First-principles data

PBEsol on HSE06 geometries run on monoclinic HfO2 [P21/c], vacancy of O, charge -1, spin 1/2, on the O site with 4 Hf at a mean 2.20 Å, about C1 symmetry, nucleus: Hf with 6 O at 2.09 to 2.21 Å, 3.26 Å from the atom with the most spin (remark: hardly checked against measurements for such a metal; the orbital term is left out, and may be large; the isotropic part lacks core polarization) finished: ¹⁷⁷Hf Fermi contact hyperfine interaction = -7.88 MHz, ¹⁷⁷Hf anisotropic hyperfine parameter b (A∥ = a + 2b) = 6.96 MHz